Calculated properties

ZnSnO₃ (amorphous), reaction Zn-O + H2 → Zn-H + H-O of one molecule with one Zn-O bond, representative site with a 2.06 Å Zn–O bond, target Zn bound to 5 O, leaving O bound to 2 Sn and 2 Zn inclined at 104°, 109° and 110° to the bond, post-reaction / r2SCAN+rVV10 (remark: a learned potential made the glass; reducing the cations instead may be far more favourable; the attacked bond doesn't fully break) / q_Bader(attacked Zn) 1.25 e / QTAIM charge of the leaving O atom -1.29 e / Bader charge of the molecule-derived attacking H -0.32 e / transferred-H Bader charge 0.64 e